{"formula": "[Hf(HPO₄)(OH)₃(H₂O)₂]⁻ in aqueous solution", "case": "distorted octahedral, singlet, ligand bound by 1 phosphoryl O, protonated at phosphoryl O; ligand, in any protonation state: phosphate", "xc": "ωB97M-V/SMD//B3LYP-D4 with no outer waters", "Hf partial atomic charge (IAO) [e]": 1.70, "q_IAO(HPO₄ ligand) [e]": -1.42, "IAO group charge averaged over the water ligands [e]": 0.10, "average OH ligand charge (IAO) [e]": -0.49, "maximum hydrogen IAO charge [e]": 0.427}